[DFT-r2SCAN] CaGe2O9Sn2 in C2: energy of formation = -1.96 eV per atom
[PET-MAD-S 1.6 (machine-learned potential)] Ba3CaSe4 in Cmmm: energy of formation = -2.35 eV per atom
[DFT-r2SCAN] Ag4Te4Ti in I-42m: energy of formation = -0.33 eV per atom
[DFT-r2SCAN] U3O8 in P-31m: energy of formation = -3.27 eV per atom [experiment: U3O8 (orthorhombic, Amm2): formation enthalpy = -3574.8 kJ/mol (298 K)]
[r2SCAN+SOC] V5Mo2 in C2/m (remark: doubtful: it includes the strain energy of another functional's geometry): energy of formation = -0.09 eV per atom
[PET-OMat-S (machine-learned potential)] MgY2Se3 in I4/mmm: energy of formation = -1.58 eV per atom
[DFT-PBEsol] GePt2Si in Pmc2_1: energy of formation = -0.61 eV per atom
[rVV10] Mo3Se4Te4W in Cm, sheet, 1L: energy of formation = -0.22 eV per atom
[SevenNet-0 (machine-learned potential)] Ge4MoNbSi8W4 in Amm2: energy of formation = -0.31 eV per atom
[MACE-MPA-0 (machine-learned potential)] calcium tin oxide in R-3: energy of formation = -2.42 eV per atom
[r2SCAN+rVV10] CaPbS4Sr2 in P2/m: energy of formation = -2.08 eV per atom
[PET-OMat-S (machine-learned potential)] Ca2Zn3Al in P63/mmc: energy of formation = -0.29 eV per atom
[PET-OMat-S (machine-learned potential)] MgPb2S2Se in P3m1: energy of formation = -0.78 eV per atom
[MACE-MPA-0 (machine-learned potential)] CuSiY in P6_3/mmc: energy of formation = -0.68 eV per atom
[DFT (LDA)] Ge3Ir4Pb in Pm (remark: doubtful: it includes the strain energy of another functional's geometry): energy of formation = -0.04 eV per atom
[DFT-PBEsol] BaO3Sr2 in Immm: energy of formation = -2.72 eV per atom